## BVS₄ [I4̄]
PET-MAD-S 1.6+D3(BJ) (machine-learned potential) results
formation energy from the elements: -0.59 eV/atom